Simulation summary

Task: estimate the rev-vdW-DF2 result for CH$_2$C(O)CCHC* dissociation to CHC(O)CCHC* + H* at the (100) surface of iridium (remark: not checked against measurements).
Answer: ΔE$_{rxn}$ (species adsorbed separately) -0.39 eV

Q: What does rev-vdW-DF2 give for HfH(NH)Cl(ads) → Hf(NH)Cl(ads) + H(ads) on HfN(100) with mixed Hf/N termination (remark: this method puts whole depositions too far uphill)?
A: The ΔE$_{rxn}$ (species adsorbed separately) is 0.48 eV.

Task: estimate the rev-vdW-DF2 result for the reaction WCl* → W* + Cl* on Si-terminated tetragonal WSi2(112) precovered with 4.8 I per nm² (1.24 nm² cell) (remark: this method puts whole depositions too far uphill; the surface itself rearranges; the layer rearranges into a higher form than its reference, and a lower one may exist).
Answer: ΔE$_{rxn}$ (species adsorbed separately) 0.09 eV

Task: estimate the r2SCAN on r2SCAN+rVV10 geometries result for the reaction Hf-O + HCl → Hf-Cl + H-O of one molecule with one Hf-O bond in HfAl$_2$O$_5$ (amorphous) (for cleavage of one typical Hf–O bond of length 2.27 Å, Hf center bound to 7 O, departing O bound to 3 Al and 1 Hf, angles at O of 79°, 100° and 125° to the bond) (remark: the same calculation in r2SCAN+rVV10 missed its lab check on reaction energies; a learned potential made the glass; other bonds change too; the search is unsure in glasses with a metal; the molecule falls apart with no barrier).
Answer: ΔE$_r$ with respect to the isolated gas molecule and the empty glass host (exothermic if < 0) 1.71 eV

Q: What does RPBE//r2SCAN+rVV10 give for the etch step (*Si)(*SiH)Si(OH)2 + H2O2(g) → (*Si)Si(OH)3 + *SiH(OH) (H2O2 breaking the Si-Si chain bond; once the site has reacted with 1 H2O) on (110)-oriented silicon in which every top surface atom carries one H atom (1.25 nm² surface cell) (remark: not checked against measurements)?
A: The ΔE$_{rxn}$ from isolated reactants to product is -3.40 eV and the reaction energy at the most favourable site found (product relative to separated reactants) is -3.58 eV.

Task: estimate the rev-vdW-DF2 result for the reaction Al(acac)I2* → AlI2* + acac* on Al-terminated Ni2Al3(10-11) (acac: acetylacetonate) (remark: this method puts whole depositions too far uphill).
Answer: ΔE$_{rxn}$ (species adsorbed separately) 0.09 eV

Q: What does rev-vdW-DF2 give for the reaction cyclo[CH(SiH3)CHCHCHCH]* → (Cp)* + SiH3* on Si-terminated HfSi(210) (axes b < c < a) (remark: not checked against measurements)?
A: The ΔE$_{rxn}$ (species adsorbed separately) is -0.65 eV.

Q: What does rev-vdW-DF2 give for the reaction Ru(dmbd)(CO)2* → Ru(dmbd)(CO)* + CO* on Al/Ru-terminated RuAl(110) (dmbd: 2,3-dimethylbutadiene) (remark: this method puts whole depositions too far uphill)?
A: The ΔE$_{rxn}$ (species adsorbed separately) is -0.31 eV.